1. SnPbTi2O6 (space group I4mm): PET-OMAD-S+D3(BJ) (machine-learned potential) (remark: doubtful: it relaxed to a cell whose proportions differ from the given one's by over 8%) volume 12 Å3/atom
2. InCd9Sb2 (space group P-3m1, no. 164): r²SCAN+rVV10 volume 23 Å3/atom
3. In4GaAs3P2 (space group R3m, no. 160): HSE06 volume 26 Å3/atom
4. Ca3MgN (space group Pm-3m): HSE06 (remark: without LO-TO splitting) highest-frequency Γ mode without LO–TO splitting 270 cm^-1
5. BaThRbCsS4 (space group P2/m, no. 10), on the lattice of CsRbThPbS4: MACE-MPA-0 (machine-learned potential) (remark: without LO-TO splitting) highest-frequency Γ mode without LO–TO splitting 274 cm^-1
6. Ir4TiMg3 (space group P4/mmm, no. 123): BEEF-vdW volume 15 Å3/atom
7. Mg2Be3S2Se3 (space group R3m): PBEsol conduction-band effective mass 0.39 m_0
8. Bi2WO6 (BWO) (space group Aea2, no. 41), at 2 GPa: r2SCAN lowest zone-center optical phonon frequency (negative if imaginary) -66.68 cm^-1, average high-frequency dielectric constant 5.795, n_avg (long-wavelength limit, mean over directions) 2.407
9. ZnCdSSe (space group Pmn21, no. 31): r2SCAN volume 24 Å3/atom
10. CdCaAsH (space group P63mc, no. 186), +0.5% uniaxial strain along [11-20]: B1WC volume 20 Å3/atom
11. MgLiRbO2 (space group C2/m, no. 12): vdW-DF-cx (remark: doubtful) direction-averaged hole mass mh (harmonic mean) 3.229 m_0
12. ScSbFe2O6 (space group R3, no. 146): optB86b-vdW (remark: not the ground state) magnetic moment per atom 0.8 Bohr magnetons per atom